First-principles data

Task: estimate the PET-OMAD-S (machine-learned potential) result for TiTaRe₂ [Pmmm] ((010) in-plane biaxial strain of +2%).
Answer: ΔE vs. the undeformed cell 12.04 meV/atom and average in-plane stress (σ_xx + σ_yy)/2 (tensile > 0) 6.211 GPa

Task: estimate the r2SCAN+D3(BJ) result for MgSnO₂ [P4mm] (pressure: 2 GPa).
Answer: atomic volume 16.0 A^3/atom

Q: What does PBE give for CeMgBiSb [P4/nmm]?
A: The atomic volume is 28.4 A^3/atom.

Q: What does r2SCAN give for Hf₃Nb₃C₂N₄ [C2/m]?
A: The length of lattice vector a is 16.51 Å, the cell parameter along the b axis is 3.176 Å, the cell length c is 5.510 Å, the ρ is 10.90 g cm⁻³, the nearest-neighbor distance averaged over all atoms is 2.221 Å and the angle β between the conventional lattice vectors a and c is 109.5 degrees.

Q: What does PBEsol give for Sn2Si3Ge5 [C2]?
A: The lowest zone-centre optic mode frequency (negative when imaginary) is 79.54 cm⁻¹.

Q: What does PBEsol+D3(BJ) give for 2H delafossite AgAlO₂ ((0001) in-plane biaxial strain of +1%)?
A: The effective mass of electrons is 0.50 m0.

Q: What does PBEsol give for PbZnTe₂ [P4̄m2] (at the lattice parameters of HgZnTe₂)?
A: The lowest zone-centre optic mode frequency (negative when imaginary) is -38.67 cm⁻¹.

Task: estimate the rSCAN result for TaNb3As2N2 [Pmm2].
Answer: computed band gap E_g 0.00 eV